DFT results

1. bare ruthenium(0001), full inhibitor layer of C6H6 (bound by C6H6 → C6H6*), A = 1.57 nm², θ = 2.5 molecules nm⁻²: r²SCAN+rVV10 mean length of the C-Ru bonds to the surface 2.24 Å, mean Bader charge of a molecule's largest adsorbed fragment -0.59 e, change in the cell's dipole moment from the uninhibited surface (positive if its positive end points outward) 1.38 e Å